Computed values

compound	space group	system	method	remark	quadrupolar coupling constant χ of oxygen-17 [MHz]	atomic spin population (Voronoi partitioning) [electrons]
α-quartz SiO2	-	C–vacancy defect pair (CSi–VO), charge +1, spin 1/2, about C1 symmetry, nucleus: O with 1 C at 1.28 Å and 1 Si at 1.71 Å, 3.62 Å from the atom with the most spin	r²SCAN on HSE06 geometries	this charge is never the stable one	-8.99	0.016
monoclinic HfO2	P21/c	C on O's site next to N on O's site, charge +2, spin 1/2, on the O site with 3 Hf at a mean 2.08 Å and the O site with 3 Hf at a mean 2.08 Å, about C1 symmetry, nucleus: O with 4 Hf at 2.11 to 2.32 Å, 3.52 Å from the atom with the most spin	r²SCAN on HSE06 geometries	-	-0.71	0.012
InGaZnO4	No. 10	Pt at the Ga position (PtGa), Ga and Zn ordered in rows, charge 0, spin 1/2, about Cs symmetry, nucleus: O with 1 Ga at 1.83 Å, 1 Zn at 2.01 Å and 1 Pt at 2.02 Å, 2.02 Å from the atom with the most spin, mean of 2 alike	r²SCAN on HSE06 geometries	-	5.90	0.046
sapphire (Al2O3)	-	C–N defect pair (CO–NO), charge +2, spin 1/2, about C1 symmetry, nucleus: O with 4 Al at 1.84 to 1.96 Å, 2.64 Å from the atom with the most spin	r²SCAN on HSE06 geometries	-	2.12	0.026